Computed values

## MgSO4·H2O (space group C2/c)
r²SCAN (on a learned potential's structures, which DFT didn't relax again where its forces were small, with any size correction from that potential's own relaxations) results
migration barrier for Mg by vacancies in all three directions: 1.68 eV